Calculated properties

Pt2Ni3TiAl6 [Amm2]
functional: rev-vdW-DF2
density of states within about 0.4 eV of the Fermi level: 0.469 states/eV per atom

ordered Hf0.25Zr0.5Ti0.25Te2 [P2/m]
functional: optB88-vdW
density of states within about 0.4 eV of the Fermi level: 0.405 states/eV per atom

C4Cl3CoO4Si [R3]
functional: rVV10
calculated band gap: 3.4 eV

C10H6Cl2CuI4N2 [P-1]
functional: r2SCAN+D3(BJ)-ATM
net magnetic moment: 0.0 μB per atom

Ti3NiS6 [R-3], -1.5% uniaxial strain along [1-100]
functional: PBEsol
calculated band gap: 0.0 eV
measured: unstrained Ni0.3333TiS2 (alloy): band gap = 0 eV (a metal, no gap)

SrO [Pm-3m], at 15 GPa
functional: PBEsol
hole mass (harmonic mean over directions): 0.738 m_e

Sc2NbB6 [P6/mmm], +5.4% shear strain between [11-20] and [1-100]
functional: PBEsol
density of states within about 0.2 eV of the Fermi level: 0.183 states/eV per atom
energy relative to the unstrained cell: 23.00 meV/atom
shear stress: 14.58 GPa

Mn3Ir4Ga [Pmmm], -1.6% biaxial strain in the (001) plane
functional: PBEsol
remark: doubtful
volume: 13 Å³ per atom

ZrFeSi [P4/nmm]
functional: r2SCAN
volume: 15 Å³ per atom

YCdAl4 [F-43m]
functional: MS2
density of states within about 0.2 eV of the Fermi level: 0.672 states/eV per atom

K2CuAgHf2S6 [Amm2]
functional: r2SCAN
formation energy: -1.4 eV per atom

ordered AlI0.5Br0.5 [C2/m]
functional: GW (G0W0@PBEsol)
calculated smallest direct gap: 1.451 eV

ordered CsAl0.5Ga0.5C2O6 [P-1], +2% uniaxial strain along [100]
functional: rMGGAC
median energy of the optical transitions: 13.98 eV

K2Se5 [C2/m], at 2 GPa
functional: HSE06
mean electron effective mass: 0.38 electron masses

HfNb3Si2Ge2 [Pm]
functional: LAK
calculated band gap: 0.0 eV

EuAu [Cmcm], -0.8% biaxial strain in the (001) plane
functional: PET-OMat-S (machine-learned potential)
volume: 28 Å³ per atom